Simulation summary

Task: estimate the G0W0@r²SCAN (with r²SCAN's spin-orbit coupling added) result for As<sub>2</sub>O<sub>3</sub> (P2<sub>1</sub>, #4).
Answer: calculated least direct gap by G0W0 with spin-orbit coupling 5.44 eV and calculated excess of the least direct gap over the band gap by G0W0 with spin-orbit coupling 0.11 eV